{"formula": "aqueous [As(C6H4O2)2(OH)2]⁻", "case": "octahedral, singlet, ligand bound by 4 phenolic O; ligand, in any protonation state: catecholate", "xc": "B3LYP-D4/C-PCM with no outer waters", "shortest bond length from As to the ligand's phenolic O [Å]": 1.871, "longest bond length from As to the ligand's phenolic O [Å]": 1.908, "bond distance between arsenic and the hydroxyl oxygen [Å]": 1.804}